DFT results

1. C vacancy near the SiO2/SiC (4H) interface on the polar faces, structure model 3, 5.8 Å into the 4H-SiC from interface 2, the C face, (000-1), of 4H-SiC against SiO2, at a site bonded to 4 Si: HISS (remark: one site in one model; shallow levels aren't counted) stable charge with the Fermi level at the VBM of 4H-SiC 2 e, stable charge with the Fermi level at the CBM of 4H-SiC -2 e